Task: estimate the DD-RSH-CAM result for FrIBrCl in R3m.
Answer: calculated largest eigenvalue gap in the neighborhood of the Fermi level 4.708 eV and calculated energy gap between occupied and unoccupied states 4.708 eV

Task: estimate the PET-OMAD-S (machine-learned potential) result for the (11-20) surface of Ti4TaRu3Cu2 in R3m (4.3 Å film).
Answer: surface energy γ 1.90 J/m2

Task: estimate the HSE06 result for a lead-on-indium substitution (PbIn) in pyrochlore-type indium disilicate (site fraction 1/8) (remark: doubtful: a missing or small moment may come from starting with too little spin, or none).
Answer: calculated largest eigenvalue gap in the neighborhood of the Fermi level 1.833 eV, calculated energy gap between occupied and unoccupied states 0.000 eV, net spin magnetic moment per cell 0.000 μ_B and maximum atom-resolved spin moment 0.000 μ_B

Task: estimate the r²SCAN result for a neutral strontium monovacancy (VSr) in Ba2SrAg in No. 160 (supercell size: 28 atoms, reference: pure elements).
Answer: ΔEf 0.98 eV

Q: What does optB88-vdW give for Ba8AuN2 in No. 12?
A: The near-Fermi-level density of states (DOS, window half-width ≈ 0.4 eV) is 0.926 states/eV per atom.

Q: What does SevenNet-l3i5 (machine-learned potential) give for a neutral In vacancy (site 1 of 3) in Sc2RhIn8 in P4/mmm (33-atom cell, from the pure elements)?
A: The ΔEf is 0.55 eV.

Task: estimate the r²SCAN result for the Ti4Mo3 (010) surface in No. 8 (4.7 Å thick).
Answer: calculated Eg 0.00 eV

Q: What does PBEsol give for the Ti4NO (110) surface in No. 109 (12.3 Å thick) (remark: doubtful: the cells may differ in a second way, such as a distortion that only some of them made, so their differences needn't come from the stated change)?
A: The surface energy γ is 2.93 J/m2.

Task: estimate the r2SCAN+D3(BJ) result for a neutral boron monovacancy (VB) in BaYB12 in No. 225 (56-atom host supercell).
Answer: near-Fermi-level density of states (DOS, window half-width ≈ 0.4 eV) 0.094 states/eV per atom

Task: estimate the PET-OMAD-S+D3(BJ) (machine-learned potential) result for Li4BaSb2 in No. 12.
Answer: volume per atom 22.3 Å³ per atom

Task: estimate the optPBE-vdW result for the (0001) surface of VW8Mo4 in R-3m (11.7 Å film).
Answer: near-Fermi-level density of states (DOS, window half-width ≈ 0.2 eV) 0.731 states/eV per atom

Q: What does r2SCAN+rVV10 give for a 2D sheet of TiMnSe4 in No. 12 (number of layers: 1)?
A: The work function is 5.47 eV.

Task: estimate the r²SCAN result for SbAs3Se8 in Cm.
Answer: calculated Eg 0.64 eV

Task: estimate the r2SCAN+rVV10 result for a silicon-on-antimony substitution (SiSb) in FrMnSb in No. 129 (site fraction 1/8).
Answer: substitution energy E_sub 1.90 eV

Q: What does HSE06 give for the (101) surface of Rb2PdBr4Cl2 in I4/mmm (5.9 Å film)?
A: The average distance from each atom to its closest neighbor is 2.622 Å, the height difference between the highest and lowest nuclei in the film is 2.974 Å and the closest atom–atom distance is 2.322 Å.

Task: estimate the PBEsol result for a 2D sheet of Sn4SSe7 (remark: doubtful).
Answer: IP 5.96 eV